DFT results

According to rev-vdW-DF2, Ag9Au (space group Pmmm) (remark: doubtful: it includes the strain energy of another functional's geometry) has a heat of formation of -0.01 eV atom⁻¹.
At the HISS level, NbMoS4 (space group R3m, no. 160) (+4.5% shear strain between [11-20] and [1-100]) shows a calculated band gap of 0.00 eV.